First-principles data

We ran r2SCAN meta-GGA on K5Nb(CN)8 (I-4) and found that its average volume of potassium atoms by Bader partitioning is 21.0 Å3, its average volume of niobium atoms by Bader partitioning is 10.9 Å3, its average volume of carbon atoms by Bader partitioning is 10.8 Å3 and its average volume of nitrogen atoms by Bader partitioning is 22.4 Å3.